Simulation summary

r²SCAN predicts that ScIn<sub>2</sub>AlN<sub>4</sub> [R3m] has an atomic volume of 11.2 Å³/atom.

GGA-PBEsol gives Y<sub>5</sub>GaGe<sub>3</sub> [Cm] an average DOS within approximately ±0.4 eV of the Fermi level of 0.685 states/eV per atom and an enthalpy of mixing ΔH<sub>mix</sub> from the C2/m end members Y<sub>5</sub>Ga<sub>4</sub> and Y<sub>5</sub>Ge<sub>4</sub> of -18.77 meV/atom.

r2SCAN+D3(BJ) predicts that Sn<sub>2</sub>TeSe<sub>6</sub> [C2/m] has a formation energy from the elements of -0.29 eV/atom.

SevenNet-0 (machine-learned potential) gives B substituting for Zn (site 2 of 4) in Zn4S3Se [Pmc21] (1 in 16) a substitution energy of 2.30 eV.